DFT results

Task: estimate the ωB97M-V//r2SCAN+rVV10 result for the reaction O-SiH2(NEt2)* → O-SiH3* + EtN=CHMe (β-hydride elimination; following O-H* + SiH2(NEt2)2 → O-SiH2(NEt2)* + HNEt2; the grafted Si is bonded to one O of the surface) on amorphous SiO2 with 4.1 OH per nm² (1.45 nm² cell) (remark: not checked against measurements; one patch of a glass that a learned potential made).
Answer: net reaction energy to the desorbed, separated products 2.22 eV, energy change of reaction up to the adsorbed products 1.37 eV and desorption energy E$_{des}$ (gaseous product) 0.85 eV

Task: estimate the r2SCAN with semicore states result for an O atom (bonded to 2 In, 1 Ga and 1 Zn at 1.88 to 2.35 Å) in InGaZnO$_4$ in a low-density amorphous state at 5.53 g/cm³ (pristine, quenched model 7) (remark: such values missed their lab check; a learned potential made the glass).
Answer: C_Q (e²qQ/h) of ¹⁷O -2.60 MHz